DFT results

Crystal	System	Theory	Remark	Log10 of the rate of crossing the barrier in s⁻¹ (from the gas at 1 Torr, per free site, 25 °C)	Log10 of the rate of crossing the barrier in s⁻¹ (from the gas at 1 Torr, per free site, 250 °C)	Log10 of the rate of crossing the barrier in s⁻¹ (from the gas at 1 Torr, per free site, 600 °C)	Log10 of the rate constant of crossing the barrier in s⁻¹ (from the adsorbed state, 25 °C)	Log10 of the rate constant of crossing the barrier in s⁻¹ (from the adsorbed state, 250 °C)	Log10 of the rate constant of crossing the barrier in s⁻¹ (from the adsorbed state, 600 °C)
F-terminated Si(100)-(2×1), one F per dimer atom	etch step (*Si)2(*SiF)Si• + COF2(g) → (*Si)2(*SiF)SiF + COF(g) (the dangling bond taking F from COF2), simulation cell with a 1.18 nm² cross-section parallel to the surface	transition-state theory on HSE06-D3(BJ)//r²SCAN+rVV10 with a ωB97M-V cluster correction	r2SCAN+rVV10 missed its lab check on barriers; semilocal DFT tends to lower or remove radicals' barriers	-19.0	-9.8	-4.6	-13.5	-2.2	3.9
amorphous SiO$_{2}$ surface with 4.1 OH nm⁻²	etch step (*O)3Si(OH) + HCl(g) → (*O)3SiCl + H2O(g) (HCl replacing OH), at one SiO₄ unit with initial-state Si–O distances of 1.59, 1.61, 1.64 and 1.65 Å, lateral cell area 1.45 nm²	transition-state theory on r²SCAN+rVV10	this method missed its lab check on barriers; a lower path may exist; one patch of a glass that a learned potential made; one site of one small amorphous model; the surface is metastable, as it has a lower form	-13.9	-6.9	-3.0	-12.1	-1.5	4.1